Computed values

At the r2SCAN+rVV10 level, Fr2BeTe2 (space group Ibam) shows a distance between the nearest beryllium and tellurium atoms of 2.53 angstrom and a distance between the nearest francium and tellurium atoms of 3.77 angstrom.